Relaxed structures from a DFT study of a Si dangling bond (backed by three C) near the interface of nitrided SiO2 on the polar faces of 4H-SiC

They can include metastable forms and reference structures, such as a clean host or a free molecule. Learned potentials proposed many of the starting structures, and made any amorphous part.

A reaction's end (C83H6N14O62Si122), relaxed in r2SCAN:
287
Lattice="11.0972 0 0 -0.4268 11.089 0 -0.4669 -0.38 26.8402" pbc="T T T"
C 7.988 0.705 0.543
C 2.032 2.057 0.708
C 6.345 6.515 0.748
C 3.292 7.289 0.687
C 0.214 7.946 0.673
C 10.137 2.938 0.791
N 5.008 1.377 0.917
C 1.222 5.057 0.858
N 8.378 8.786 0.877
N 5.408 9.566 0.858
N 2.453 10.249 0.933
N 10.547 10.97 0.889
N 7.098 3.607 0.962
N 4.197 4.284 0.965
N 9.255 5.822 0.995
Si 7.106 10.008 1.247
Si 9.733 1.135 1.303
Si 6.683 1.903 1.347
Si 5.032 7.853 1.274
Si 1.998 8.55 1.324
Si 10.05 9.287 1.285
Si 1.58 0.323 1.354
Si 3.761 2.588 1.356
Si 0.77 3.331 1.42
Si 8.781 4.135 1.422
Si 5.846 4.776 1.428
Si 2.949 5.515 1.42
Si 8.053 7.075 1.395
Si 4.142 10.758 1.355
Si -0.154 6.248 1.456
C 1.58 0.378 3.243
C 9.686 1.133 3.206
C 6.711 1.857 3.236
C 4.995 7.773 3.19
C 1.994 8.497 3.22
C 10.128 9.238 3.2
C 7.13 10.029 3.176
C 4.143 10.733 3.241
C 3.715 2.591 3.252
C 0.749 3.333 3.286
C 8.833 4.087 3.289
C 5.858 4.828 3.293
C 2.885 5.564 3.286
C -0.117 6.287 3.307
C 7.982 7.057 3.269
Si 8.839 10.486 3.837
Si 6.277 0.14 3.87
Si 3.289 0.869 3.884
Si 0.302 1.604 3.878
Si 8.408 2.352 3.881
Si 5.428 3.09 3.892
Si 2.456 3.829 3.906
Si 10.549 4.561 3.913
Si 7.559 5.328 3.912
Si 4.585 6.063 3.897
Si 1.593 6.787 3.898
Si 9.692 7.538 3.895
Si 6.701 8.298 3.851
Si 3.711 9.006 3.855
Si 0.723 9.738 3.865
C 8.835 10.48 5.744
C 6.275 0.138 5.772
C 3.289 0.874 5.779
C 0.3 1.607 5.769
C 8.411 2.35 5.773
C 5.432 3.094 5.781
C 2.448 3.835 5.789
C 10.549 4.569 5.791
C 7.557 5.325 5.792
C 4.58 6.065 5.784
C 1.588 6.792 5.787
C 9.688 7.537 5.781
C 6.694 8.283 5.76
C 3.71 9.005 5.763
C 0.727 9.737 5.763
Si 1.58 0.371 6.389
Si 9.688 1.11 6.384
Si 6.706 1.86 6.407
Si 3.727 2.601 6.403
Si 0.735 3.336 6.399
Si 8.833 4.083 6.394
Si 5.851 4.825 6.411
Si 2.876 5.565 6.406
Si -0.127 6.305 6.397
Si 7.978 7.051 6.406
Si 4.994 7.786 6.407
Si 2.007 8.514 6.412
Si 10.116 9.259 6.399
Si 7.127 10 6.396
Si 4.14 10.73 6.404
C 1.581 0.367 8.271
C 9.686 1.105 8.265
C 6.704 1.864 8.298
C 3.73 2.606 8.282
C 0.734 3.339 8.28
C 8.825 4.088 8.265
C 5.845 4.824 8.299
C 2.876 5.566 8.285
C -0.133 6.311 8.273
C 7.979 7.047 8.299
C 4.989 7.782 8.3
C 2.003 8.514 8.311
C 10.116 9.263 8.293
C 7.123 9.998 8.291
C 4.137 10.73 8.302
Si -0.12 -0.103 8.926
Si 7.983 0.63 8.928
Si 4.995 1.369 8.932
Si 2.031 2.082 8.88
Si 10.091 2.839 8.858
Si 7.128 3.597 8.925
Si 4.141 4.33 8.939
Si 1.162 5.098 8.881
Si 9.268 5.804 8.913
Si 6.267 6.551 8.932
Si 3.285 7.283 8.949
Si 0.287 8.024 8.938
Si 8.408 8.777 8.928
Si 5.417 9.499 8.94
Si 2.427 10.239 8.946
C 2.039 2.072 10.742
C 10.082 2.837 10.709
C 1.162 5.11 10.744
C -0.115 -0.094 10.834
C 7.982 0.635 10.83
C 4.989 1.372 10.829
C 7.133 3.605 10.819
C 4.141 4.334 10.849
C 9.273 5.798 10.808
C 6.268 6.552 10.827
C 0.269 8.022 10.846
C 8.407 8.784 10.82
C 5.408 9.491 10.844
C 3.274 7.277 10.858
C 2.418 10.235 10.859
Si 0.727 3.338 11.147
Si 9.703 1.146 11.436
Si 6.697 1.882 11.437
Si 8.862 4.067 11.426
Si 7.994 7.043 11.406
Si 1.584 0.399 11.497
Si 3.699 2.605 11.455
Si 5.858 4.831 11.469
Si 2.84 5.547 11.487
Si -0.127 6.28 11.476
Si 4.979 7.76 11.494
Si 1.971 8.5 11.478
Si 10.107 9.284 11.468
Si 7.112 10 11.46
Si 4.135 10.734 11.462
C 0.729 3.333 12.873
C 8.01 7.044 13.248
C 9.717 1.175 13.338
C 6.682 1.899 13.305
C 8.898 4.055 13.346
C 3.681 2.619 13.364
C 5.894 4.848 13.385
C 2.819 5.512 13.432
C -0.135 6.257 13.434
C 4.958 7.737 13.428
C 1.945 8.493 13.355
C 10.093 9.317 13.38
C 7.098 10.006 13.359
C 4.129 10.725 13.355
C 1.583 0.423 13.494
Si 0.35 1.846 13.9
Si 8.405 2.371 13.931
Si 2.206 3.744 13.888
Si -0.381 4.39 13.893
Si 7.658 5.337 13.905
Si 9.664 7.581 13.942
Si 3.66 9 13.927
Si 6.247 0.174 13.955
Si 3.325 0.898 14.008
Si 5.413 3.146 13.976
Si 6.716 8.233 13.954
Si 8.789 10.56 13.953
Si 4.545 5.983 14.057
Si 1.555 6.745 14.076
Si 0.692 9.753 14.065
C 0.727 3.311 15.194
H 6.912 8.002 15.374
O 7.935 5.447 15.526
O 3.336 9.005 15.522
O 3.629 0.998 15.636
O 8.416 2.224 15.582
O 8.531 10.758 15.592
N 6.302 0.531 15.673
N 5.341 3.158 15.739
O 4.547 5.737 15.713
N 9.478 7.767 15.661
N 0.657 9.455 15.822
N 1.593 6.814 15.862
Si 7.917 0.795 16.205
Si 5.043 1.529 16.284
H 0.71 3.287 16.284
Si 2.038 8.466 16.303
Si 8.956 6.318 16.426
N 5.584 9.116 16.649
Si 4.989 4.529 16.732
O 10.326 5.448 16.722
Si 10.413 8.783 16.7
H 5.206 8.207 16.874
H 4.955 9.802 17.037
H 6.47 9.195 17.132
Si 0.58 6.268 17.177
O 6.122 5.159 17.718
O 0.006 7.704 17.723
O 7.88 0.82 17.793
O 3.901 3.959 17.842
O 8.193 6.782 17.752
O 2.56 8.479 17.817
O 4.905 1.552 17.907
O 9.686 9.672 17.851
O 1.162 5.671 18.593
Si 6.909 6.269 18.577
O 0.34 0.599 18.771
Si 4.002 2.619 18.766
O 5.996 7.554 18.906
O 2.526 2.008 19
Si 10.029 10.467 19.215
Si 7.648 0.384 19.325
Si 2.477 8.866 19.372
O 6.111 10.281 19.45
O 2.131 10.442 19.447
Si 1.739 0.745 19.582
O 9.069 -0.151 19.833
O 7.516 5.636 19.915
Si 5.557 8.787 19.856
Si 0.71 6.37 20.026
O 3.958 8.755 19.99
O 10.174 6.192 20.141
O 1.443 7.837 20.093
O 7.421 1.752 20.155
O 4.654 2.828 20.223
O -0.361 9.793 20.55
Si 8.86 5.475 20.794
O 9.009 3.858 20.986
O 1.361 0.884 21.167
O 6.152 8.394 21.295
Si 7.944 2.692 21.384
O 1.238 5.641 21.379
Si 5.15 2.619 21.746
Si 0.205 10.663 21.826
O 6.573 3.381 21.93
O 5.455 1.072 22.158
O 8.561 6.189 22.204
O 7.608 10.369 22.168
O 8.646 1.785 22.527
Si 6.6 9.192 22.606
O 10.524 -0.013 22.797
O 4 3.116 22.753
O 1.289 9.915 22.774
Si 8.969 0.279 23.018
Si 1.312 5.775 22.986
O 2.354 6.923 23.435
O 5.336 9.842 23.358
O 1.844 4.368 23.546
Si 7.734 6.604 23.509
Si 5.285 0.275 23.561
O 7.347 8.161 23.556
O 6.401 5.696 23.656
O -0.089 6.117 23.707
O 3.717 0.252 23.861
Si 3.195 3.655 24.037
Si 2.049 10.364 24.142
O 8.59 -0.017 24.582
O 4.599 7.313 24.677
O 6.13 0.936 24.794
O 4.206 4.675 24.781
Si 5.303 5.856 24.821
O 8.649 6.477 24.812
Si 3.003 7.527 24.778
O 2.596 9.066 24.909
O 1.513 0.121 25.117
O 2.655 2.527 25.064
Si 10.151 6.034 25.082
O -0.047 2.135 25.197
O 8.289 2.365 25.337
Si 7.597 0.878 25.517
O 10.028 4.452 25.453
Si 1.432 1.642 25.674
Si 9.753 2.901 25.814
O 2.535 6.709 26.108
O -0.276 7.141 26.101
O 6.138 5.865 26.198
H 0.803 4.68 26.609

A reaction's end (C83H6N14O62Si122), relaxed in r2SCAN:
287
Lattice="11.0972 0 0 -0.4268 11.089 0 -0.4669 -0.38 26.8402" pbc="T T T"
C 7.983 0.703 0.543
C 2.025 2.061 0.708
C 6.342 6.518 0.749
C 3.285 7.291 0.693
C 0.206 7.951 0.681
C 10.127 2.941 0.79
N 5.003 1.381 0.919
C 1.213 5.062 0.858
N 8.373 8.79 0.882
N 5.403 9.569 0.861
N 2.448 10.253 0.936
N 10.541 10.974 0.892
N 7.092 3.611 0.964
N 4.191 4.288 0.967
N 9.249 5.828 1
Si 9.727 1.138 1.304
Si 6.678 1.906 1.347
Si 5.027 7.856 1.276
Si 1.992 8.554 1.328
Si 10.044 9.292 1.291
Si 7.101 10.01 1.251
Si 1.575 0.327 1.356
Si 3.755 2.592 1.357
Si 0.762 3.335 1.419
Si 8.775 4.139 1.424
Si 5.84 4.781 1.429
Si 2.942 5.518 1.423
Si 8.048 7.08 1.4
Si 4.137 10.761 1.357
Si -0.16 6.253 1.462
C 1.576 0.383 3.245
C 9.681 1.138 3.208
C 6.707 1.861 3.238
C 4.992 7.778 3.193
C 1.99 8.502 3.225
C 10.123 9.243 3.205
C 7.126 10.033 3.18
C 4.14 10.738 3.244
C 3.71 2.596 3.253
C 0.743 3.339 3.285
C 8.829 4.093 3.292
C 5.853 4.834 3.295
C 2.88 5.569 3.289
C -0.121 6.292 3.312
C 7.978 7.062 3.274
Si 8.835 10.491 3.84
Si 6.274 0.145 3.873
Si 3.285 0.875 3.886
Si 0.298 1.609 3.878
Si 8.405 2.358 3.883
Si 5.424 3.095 3.893
Si 2.451 3.834 3.907
Si 10.545 4.566 3.916
Si 7.554 5.334 3.916
Si 4.581 6.068 3.9
Si 1.589 6.792 3.903
Si 9.688 7.543 3.901
Si 6.697 8.302 3.855
Si 3.708 9.011 3.859
Si 0.719 9.743 3.869
C 8.833 10.486 5.747
C 6.274 0.144 5.775
C 3.288 0.88 5.781
C 0.298 1.614 5.769
C 8.41 2.358 5.776
C 5.429 3.102 5.782
C 2.446 3.841 5.79
C 10.546 4.576 5.795
C 7.554 5.332 5.796
C 4.577 6.071 5.787
C 1.585 6.797 5.793
C 9.685 7.543 5.787
C 6.692 8.289 5.764
C 3.709 9.01 5.768
C 0.724 9.742 5.767
Si 1.579 0.377 6.391
Si 9.688 1.116 6.383
Si 6.704 1.868 6.406
Si 3.725 2.608 6.404
Si 0.734 3.342 6.398
Si 8.83 4.092 6.4
Si 5.849 4.833 6.415
Si 2.874 5.57 6.41
Si -0.132 6.311 6.405
Si 7.975 7.057 6.413
Si 4.992 7.79 6.413
Si 2.005 8.52 6.416
Si 10.114 9.264 6.405
Si 7.126 10.005 6.4
Si 4.139 10.736 6.406
C 1.582 0.374 8.272
C 9.689 1.113 8.261
C 6.702 1.873 8.294
C 3.731 2.614 8.283
C 0.736 3.346 8.277
C 8.824 4.1 8.274
C 5.844 4.834 8.305
C 2.875 5.573 8.29
C -0.138 6.319 8.282
C 7.976 7.055 8.307
C 4.991 7.786 8.307
C 2.003 8.521 8.316
C 10.116 9.268 8.3
C 7.125 10.003 8.296
C 4.137 10.736 8.304
Si -0.119 -0.097 8.927
Si 7.984 0.643 8.92
Si 4.994 1.377 8.931
Si 2.032 2.088 8.88
Si 10.093 2.847 8.851
Si 7.124 3.604 8.927
Si 4.142 4.337 8.945
Si 1.159 5.105 8.882
Si 9.262 5.82 8.931
Si 6.269 6.557 8.948
Si 0.289 8.032 8.948
Si 8.41 8.779 8.938
Si 5.417 9.504 8.942
Si 2.427 10.245 8.948
Si 3.286 7.291 8.954
C 2.043 2.079 10.742
C 10.088 2.846 10.696
C 1.158 5.119 10.741
C -0.112 -0.089 10.835
C 7.987 0.654 10.812
C 4.989 1.379 10.828
C 7.129 3.611 10.819
C 9.262 5.82 10.837
C 8.412 8.788 10.835
C 5.412 9.495 10.845
C 4.143 4.341 10.857
C 6.271 6.556 10.852
C 3.277 7.285 10.864
C 0.277 8.03 10.86
C 2.421 10.241 10.862
Si 0.73 3.346 11.142
Si 9.708 1.159 11.422
Si 6.696 1.888 11.433
Si 8.862 4.071 11.411
Si 7.122 10.023 11.435
Si 1.587 0.406 11.498
Si 3.701 2.613 11.462
Si 5.861 4.831 11.493
Si 2.835 5.554 11.481
Si -0.126 6.288 11.488
Si 7.98 7.064 11.467
Si 4.983 7.762 11.506
Si 1.981 8.51 11.489
Si 10.115 9.29 11.48
Si 4.139 10.74 11.458
C 0.734 3.339 12.866
C 9.727 1.188 13.32
C 6.68 1.901 13.304
C 8.903 4.05 13.298
C 7.119 10.048 13.304
C 4.137 10.73 13.35
C 3.683 2.625 13.376
C 5.902 4.837 13.42
C 2.805 5.519 13.404
C -0.133 6.265 13.446
C 7.976 7.088 13.358
C 4.963 7.736 13.444
C 1.962 8.505 13.38
C 10.108 9.321 13.399
C 1.588 0.429 13.492
Si 6.26 0.181 13.937
Si 0.356 1.854 13.891
Si 8.407 2.377 13.904
Si 2.204 3.754 13.886
Si -0.388 4.389 13.882
Si 7.693 5.327 13.942
Si 3.678 9.005 13.927
Si 8.806 10.58 13.93
Si 3.33 0.901 14.009
Si 5.417 3.133 14.001
Si 9.676 7.589 13.977
Si 6.676 8.345 13.988
Si 4.518 5.95 14.079
Si 1.565 6.75 14.086
Si 0.712 9.763 14.079
C 0.719 3.311 15.187
O 8.395 2.223 15.549
O 8.272 5.264 15.493
O 3.633 0.965 15.637
H 6.335 6.065 15.551
O 3.5 8.988 15.561
O 8.563 10.775 15.572
N 6.307 0.438 15.686
O 4.283 5.543 15.696
H 6.39 6.794 15.71
N 9.557 7.739 15.701
N 6.572 8.556 15.693
N 5.365 3.096 15.768
N 0.741 9.459 15.836
N 1.662 6.84 15.869
H 5.676 8.762 16.111
Si 7.927 0.795 16.183
H 7.332 8.964 16.211
Si 5.051 1.462 16.301
H 0.697 3.288 16.275
Si 2.146 8.481 16.304
Si 9.108 6.245 16.449
Si 4.916 4.46 16.745
Si -0.594 8.765 16.72
O 10.485 5.43 16.796
Si 0.709 6.285 17.221
O 6.042 5.169 17.701
O 8.239 6.662 17.714
O 7.928 0.878 17.767
O 0.094 7.709 17.76
O 2.619 8.469 17.832
O 9.718 9.644 17.837
O 4.898 1.491 17.922
O 3.862 3.885 17.862
Si 6.882 6.3 18.496
O 1.265 5.689 18.644
O 6.02 7.668 18.677
O 0.324 0.572 18.796
Si 3.991 2.552 18.782
O 2.511 1.963 19.017
Si 10.014 10.433 19.218
Si 7.64 0.393 19.274
O 6.067 10.323 19.313
Si 2.509 8.848 19.387
O 2.132 10.415 19.464
Si 1.726 0.706 19.602
Si 5.585 8.815 19.738
O 9.028 -0.216 19.795
O 7.453 5.761 19.904
Si 0.722 6.378 20.048
O 3.998 8.736 19.991
O 7.42 1.738 20.139
O 10.176 6.2 20.107
O 1.471 7.84 20.128
O 4.646 2.791 20.229
O -0.387 9.765 20.562
Si 8.825 5.512 20.736
O 8.951 3.886 20.88
O 6.269 8.423 21.14
O 1.359 0.847 21.186
Si 7.937 2.703 21.348
O 1.212 5.641 21.406
Si 5.145 2.608 21.751
Si 0.189 10.632 21.837
O 6.566 3.376 21.917
O 5.453 1.063 22.154
O 8.57 6.161 22.187
O 7.575 10.431 22.152
O 8.674 1.824 22.497
Si 6.606 9.197 22.503
O 10.508 -0.019 22.793
O 3.999 3.112 22.759
O 1.26 9.879 22.795
Si 8.962 0.311 23.005
Si 1.307 5.775 23.008
O 5.297 9.791 23.235
O 2.355 6.921 23.445
Si 5.277 0.222 23.526
Si 7.735 6.612 23.475
O 7.345 8.168 23.462
O 1.846 4.368 23.563
O 6.4 5.709 23.65
O -0.091 6.118 23.731
O 3.712 0.219 23.844
Si 3.2 3.654 24.045
Si 2.034 10.349 24.148
O 8.606 -0.005 24.57
O 4.597 7.316 24.694
O 6.129 0.85 24.775
O 4.216 4.675 24.783
Si 5.308 5.862 24.823
O 8.64 6.521 24.79
Si 3 7.524 24.79
O 2.583 9.06 24.93
O 1.505 0.127 25.113
O 2.659 2.523 25.068
Si 10.128 6.043 25.09
O -0.053 2.154 25.199
O 8.267 2.356 25.338
Si 7.592 0.857 25.511
O 9.98 4.461 25.454
Si 1.425 1.648 25.673
Si 9.732 2.903 25.812
O 2.529 6.701 26.115
O -0.292 7.144 26.112
O 6.145 5.868 26.2
H 0.792 4.688 26.609

A reaction's end (C83H6N14O62Si122), relaxed in HSE06:
287
Lattice="11.0972 0 0 -0.4268 11.089 0 -0.4669 -0.38 26.8402" pbc="T T T"
C 7.993 0.703 0.559
C 2.038 2.058 0.724
C 3.294 7.292 0.698
C 0.211 7.942 0.683
C 10.138 2.937 0.814
C 6.341 6.517 0.758
N 5.011 1.376 0.942
C 1.222 5.057 0.879
N 8.378 8.786 0.901
N 5.41 9.566 0.884
N 10.549 10.968 0.911
N 7.1 3.607 0.985
N 4.199 4.283 0.989
N 9.253 5.822 1.02
N 2.455 10.247 0.955
Si 9.736 1.132 1.322
Si 5.031 7.854 1.298
Si 1.996 8.549 1.341
Si 10.05 9.285 1.304
Si 7.108 10.007 1.268
Si 1.582 0.322 1.371
Si 6.685 1.902 1.365
Si 3.765 2.588 1.378
Si 0.773 3.33 1.438
Si 8.781 4.135 1.444
Si 5.847 4.777 1.447
Si 2.952 5.516 1.437
Si 8.051 7.075 1.413
Si 4.143 10.757 1.378
Si -0.156 6.247 1.476
C 9.687 1.132 3.221
C 4.995 7.774 3.207
C 1.994 8.496 3.234
C 10.128 9.237 3.214
C 7.131 10.029 3.192
C 1.581 0.378 3.257
C 6.713 1.856 3.252
C 3.716 2.591 3.269
C 0.75 3.332 3.301
C 8.834 4.087 3.307
C 5.859 4.828 3.31
C 2.886 5.565 3.301
C -0.117 6.287 3.324
C 7.98 7.057 3.284
C 4.144 10.733 3.26
Si 8.84 10.485 3.849
Si 6.278 0.14 3.884
Si 3.289 0.869 3.898
Si 0.302 1.604 3.89
Si 8.409 2.351 3.894
Si 5.429 3.09 3.904
Si 2.457 3.83 3.918
Si 10.55 4.56 3.925
Si 7.559 5.328 3.925
Si 4.586 6.064 3.91
Si 1.593 6.787 3.911
Si 9.691 7.538 3.907
Si 6.7 8.298 3.865
Si 3.711 9.006 3.869
Si 0.724 9.738 3.876
C 6.275 0.138 5.782
C 3.289 0.874 5.788
C 0.3 1.607 5.778
C 8.411 2.349 5.782
C 5.432 3.094 5.789
C 2.448 3.835 5.798
C 10.549 4.569 5.8
C 7.557 5.325 5.802
C 4.58 6.065 5.793
C 1.588 6.792 5.796
C 9.687 7.538 5.79
C 6.694 8.284 5.769
C 3.709 9.005 5.773
C 0.726 9.736 5.771
C 8.835 10.479 5.752
Si 1.58 0.37 6.394
Si 9.688 1.109 6.389
Si 6.706 1.86 6.413
Si 3.727 2.601 6.408
Si 0.735 3.335 6.404
Si 8.832 4.083 6.399
Si 5.851 4.824 6.417
Si 2.876 5.565 6.411
Si -0.128 6.305 6.402
Si 7.977 7.051 6.412
Si 4.993 7.786 6.414
Si 2.007 8.514 6.418
Si 10.116 9.259 6.405
Si 7.127 10 6.402
Si 4.14 10.73 6.41
C 1.581 0.366 8.272
C 9.686 1.104 8.267
C 6.704 1.864 8.301
C 3.731 2.605 8.284
C 0.734 3.338 8.283
C 8.824 4.088 8.267
C 5.844 4.824 8.302
C 2.876 5.565 8.287
C -0.134 6.311 8.274
C 7.978 7.047 8.302
C 4.988 7.781 8.303
C 2.002 8.514 8.315
C 10.115 9.263 8.296
C 7.122 9.997 8.294
C 4.136 10.729 8.305
Si -0.12 -0.104 8.926
Si 7.983 0.63 8.928
Si 4.994 1.369 8.932
Si 2.032 2.08 8.877
Si 10.089 2.838 8.854
Si 7.128 3.596 8.925
Si 4.141 4.33 8.94
Si 1.162 5.099 8.879
Si 9.268 5.803 8.912
Si 6.266 6.55 8.932
Si 3.284 7.282 8.949
Si 0.286 8.024 8.938
Si 8.407 8.777 8.927
Si 5.416 9.498 8.941
Si 2.426 10.238 8.947
C 2.04 2.07 10.736
C 10.08 2.835 10.701
C 1.162 5.112 10.738
C -0.115 -0.094 10.83
C 7.982 0.635 10.825
C 4.988 1.371 10.825
C 7.132 3.605 10.816
C 4.14 4.333 10.845
C 9.273 5.797 10.803
C 6.266 6.551 10.824
C 0.267 8.021 10.842
C 8.405 8.784 10.816
C 5.406 9.489 10.841
C 3.273 7.275 10.855
C 2.417 10.233 10.856
Si 0.727 3.337 11.128
Si 9.702 1.146 11.428
Si 6.696 1.881 11.429
Si 3.698 2.605 11.448
Si 8.862 4.066 11.418
Si 7.993 7.043 11.397
Si 1.583 0.399 11.493
Si 5.858 4.83 11.463
Si 2.839 5.546 11.482
Si -0.128 6.279 11.47
Si 4.978 7.758 11.489
Si 1.97 8.498 11.47
Si 10.105 9.284 11.461
Si 7.111 10 11.452
Si 4.133 10.733 11.455
C 0.727 3.332 12.852
C 8.01 7.045 13.236
C 9.718 1.175 13.327
C 6.68 1.899 13.295
C 8.899 4.053 13.334
C 1.942 8.489 13.345
C 7.095 10.007 13.346
C 4.127 10.724 13.345
C 3.678 2.621 13.354
C 5.895 4.847 13.376
C 2.816 5.509 13.423
C -0.137 6.254 13.423
C 4.957 7.734 13.419
C 10.091 9.317 13.37
C 1.581 0.423 13.481
Si 6.245 0.175 13.942
Si 0.349 1.847 13.878
Si 8.404 2.369 13.916
Si 2.202 3.742 13.869
Si -0.381 4.387 13.875
Si 7.661 5.337 13.89
Si 9.663 7.58 13.93
Si 6.716 8.234 13.939
Si 3.657 8.997 13.914
Si 8.785 10.561 13.939
Si 3.324 0.899 13.994
Si 5.411 3.146 13.966
Si 4.543 5.978 14.047
Si 0.691 9.75 14.049
Si 1.552 6.742 14.065
C 0.725 3.308 15.165
H 6.924 8.01 15.357
O 7.945 5.448 15.508
O 3.329 9 15.506
O 3.63 1.001 15.618
O 8.413 2.224 15.564
N 9.48 7.766 15.648
O 8.524 10.762 15.574
N 6.298 0.533 15.658
N 5.338 3.159 15.728
O 4.543 5.725 15.7
N 1.589 6.811 15.849
N 0.655 9.449 15.801
Si 7.914 0.799 16.185
Si 5.039 1.532 16.267
H 0.707 3.281 16.253
Si 2.029 8.462 16.281
Si 8.962 6.315 16.411
N 5.582 9.105 16.624
Si 4.991 4.528 16.724
O 10.331 5.446 16.703
Si 10.418 8.779 16.683
H 5.197 8.203 16.854
H 4.949 9.801 16.98
H 6.46 9.193 17.112
Si 0.578 6.267 17.165
O 6.119 5.168 17.706
O 8.198 6.771 17.736
O 0.006 7.7 17.704
O 7.879 0.827 17.773
O 3.913 3.956 17.841
O 2.543 8.488 17.796
O 9.716 9.678 17.837
O 4.899 1.551 17.887
O 1.151 5.672 18.586
Si 6.913 6.272 18.565
O 0.331 0.613 18.774
Si 4.001 2.61 18.755
O 6.01 7.562 18.893
O 2.525 2.002 18.98
Si 10.032 10.471 19.206
Si 7.645 0.377 19.299
Si 2.469 8.866 19.349
O 6.101 10.284 19.416
O 2.117 10.44 19.436
Si 1.736 0.747 19.572
O 9.056 -0.179 19.802
Si 5.552 8.795 19.833
O 7.519 5.646 19.905
Si 0.705 6.372 20.019
O 3.953 8.753 19.954
O 7.424 1.734 20.142
O 10.172 6.183 20.141
O 1.437 7.838 20.072
O 4.641 2.798 20.22
O -0.361 9.816 20.551
Si 8.858 5.462 20.783
O 8.999 3.843 20.953
O 1.371 0.896 21.157
O 6.134 8.424 21.279
Si 7.938 2.682 21.364
O 1.231 5.664 21.384
Si 5.147 2.61 21.742
Si 0.207 10.686 21.823
O 6.567 3.376 21.9
O 5.458 1.073 22.177
O 8.562 6.145 22.207
O 7.628 10.364 22.169
O 8.631 1.787 22.519
Si 6.61 9.195 22.593
O 10.527 0.019 22.79
O 4.008 3.116 22.753
O 1.285 9.944 22.78
Si 8.971 0.288 23.017
Si 1.311 5.775 22.99
O 5.364 9.848 23.368
O 1.855 4.364 23.521
Si 7.742 6.59 23.505
O 2.345 6.92 23.454
O 7.357 8.144 23.516
Si 5.299 0.273 23.576
O 6.409 5.69 23.681
O -0.081 6.101 23.734
O 3.734 0.24 23.88
Si 3.2 3.657 24.032
Si 2.05 10.372 24.15
O 8.595 -0.008 24.579
O 4.592 7.312 24.668
O 6.14 0.931 24.812
O 4.204 4.679 24.777
Si 5.299 5.861 24.83
O 8.658 6.489 24.808
Si 3.001 7.53 24.788
O 2.58 9.064 24.908
O 1.524 0.135 25.128
O 2.654 2.541 25.067
Si 10.152 6.034 25.101
O -0.038 2.152 25.224
O 8.3 2.36 25.359
Si 7.607 0.875 25.53
O 10.017 4.459 25.485
Si 1.44 1.653 25.688
Si 9.757 2.904 25.839
O 2.554 6.727 26.132
O -0.284 7.136 26.129
O 6.109 5.879 26.219
H 0.797 4.68 26.631
